Calculated properties

crystal & symmetry & system & method & remark & result \\
\hline
beta-Si3N4 & P63/m & Ge on Si's site next to Mg on Si's site & PBE0 & Ge_Si–Mg_Si(-2) is lower with its parts further apart; Ge_Si–Mg_Si(-4) has rearranged away from the named sites; some electrons of Ge_Si–Mg_Si(-4) may be the host's own; Ge_Si–Mg_Si(-4) may not be converged & (-2/-4) CTL above the VBM 5.74 eV \\
ordered Cd₀.₅Zn₀.₅Te & R3m, No. 160 & substitutional N on the Te site, site 3a at 0 0 0.62 & r2SCAN+rVV10 with HSE06 band edges & - & acceptor ionization energy (0/-1) 0.06 eV; (0/-1) CTL below the CBM 1.62 eV \\
Ta₅Ga₃ & I4/mcm, No. 140 & neutral missing Ga atom, site 4a at 0 0 0.25, Ga-rich & r2SCAN & - & E_f (unrelaxed) 3.30 eV; total moment difference (final − initial) 0.0 μ_B \\
SbAsTeSe2 & R3m & Sb vacancy & HSE06 & - & acceptor ionization energy (0/-1) 0.00 eV; (0/-1) CTL below the CBM 0.48 eV; (-1/-2) CTL above the VBM 0.00 eV; (-1/-2) CTL below the CBM 0.48 eV; (-2/-3) CTL above the VBM 0.00 eV; (-2/-3) CTL below the CBM 0.48 eV \\
A-type lanthanum sesquioxide & - & substitutional Zr on the La site adjacent to substitutional N on the O site & HSE06 & the host may rearrange around N_O–Zr_La(+6); N_O–Zr_La(+6) may not be converged; the host may rearrange around N_O(+5); N_O(+5) may not be converged & E_bind for N(O)[+5] + Zr(La)[+1] ⇌ (N(O)-Zr(La))[+6] (positive if bound) 0.50 eV \\
Ba₂Y₂O₅ & C2/m, No. 12 & substitutional Zr on the Y site, in the growth that favours it most & r2SCAN with HSE06 band edges & - & energy of formation for net charge +1 with the electron chemical potential at the VBM -2.65 eV; energy of formation for net charge 0 with the electron chemical potential at the VBM 1.67 eV \\
Mg0.733Zn0.267SiAs2 & I-42d & random alloy & r2SCAN & - & average volume per atom 22.9 Å³ per atom \\
Sr₂CaWO₆ & P2₁/c, No. 14 & missing O atom, site 4e at 0.27 0.73 0.45, in the growth that favours it most & r2SCAN with HSE06 band edges & further charges may be stable & defect formation energy E^f for a mid-gap Fermi level -0.75 eV \\
Cu2CdSiSe2S2 & C2 & Si vacancy & r2SCAN with HSE06 band edges & - & unpaired electron number in the q = +2 state 0.00; unpaired electron number in the q = +1 state 1; unpaired electron number in the q = 0 state 0.00; unpaired electron number in the q = -1 state 3; unpaired electron number in the q = -2 state 0.00; unpaired electron number in the q = -3 state 1 \\
Na2TeO3 & P21/c & (100) surface, ending in O over Na2TeO & r2SCAN & - & azimuthally averaged tensile surface stress 0.5 N/m \\
SrMgSbI & R-3m & - & r2SCAN+rVV10 & - & exfoliation energy (E_exf) 10.6 meV/Å²; energy per atom required to isolate a layer from the bulk 25 meV atom⁻¹; monolayer IP 5.51 eV \\
BaAg₂Te₂ & Pnma, No. 62 & (210) slab, top layer 2 Ag, then Ba & r2SCAN+rVV10 & - & azimuthally averaged tensile surface stress 0.3 N/m \\
IrPTe & Pbca, No. 61 & substitutional S on the P site, in the growth that favours it most & r2SCAN with HSE06 band edges & - & energy of formation for net charge +1 with the electron chemical potential at the VBM 0.07 eV; energy of formation for net charge 0 with the electron chemical potential at the VBM 1.35 eV; energy of formation for net charge -1 with the electron chemical potential at the VBM 2.93 eV \\
YSc5N6 & C2/m & (131) surface, ending in YSc5N6 over YSc5N6 & r2SCAN & - & azimuthally averaged tensile surface stress 3.0 N/m \\
PdInTe₄ & C2/m, No. 12 & - & r2SCAN+rVV10 & - & exfoliation energy (E_exf) 32.3 meV/Å²; energy per atom required to isolate a layer from the bulk 163 meV atom⁻¹; exfoliation energy E_exf with the layer frozen at its bulk geometry 45.1 meV/Å²; interlayer binding energy for an energetically more favourable stacking 36.3 meV/Å²; N(EF) of the monolayer 0.22 per eV per atom \\
Ca₃SbBO₃ & P6₃/mmc, No. 194 & missing O atom & r2SCAN with HSE06 band edges & - & zero-phonon line for electron capture in charge state +1 2.13 eV; Franck–Condon relaxation energy on electron trapping by the +1 charge state 0.95 eV; mean phonon energy of the q → q − 1 electron-capture transition with q = +1 76 meV; lower bound on the HR factor for electron capture at charge +1 12.5; classical barrier for nonradiative electron capture in the +1 charge state 0.36 eV; vertical emission energy for radiative electron capture by the +1 state 1.18 eV \\